Crystal  Case  Functional  Remark  Mo 3d5/2 binding energy (referenced to the Fermi level, calibrated to one measured line) [eV]  Mo 3d5/2 CLS relative to the substrate component [eV]  Mo 3d5/2 XPS shift due to initial-state effects, measured from the substrate's own peak [eV]  Final-state contribution to the Mo 3d5/2 core-level shift relative to the substrate peak [eV]
adsorbate-free Mo (110) facet  surface Mo atom (bonded to 10 Mo, and to Si of the adsorbate; level with the adsorbate-free surface's top heavy atom; one of 2 alike) beside reacted SiH3 (split into SiH (on Mo) and 2 × H (on Mo)), θ = 0.89 nm⁻²  r2SCAN ΔSCF on r2SCAN+rVV10 geometries  its lab check passed, but had no case like this; other products may be lower  227.61  -0.28  -0.25  -0.03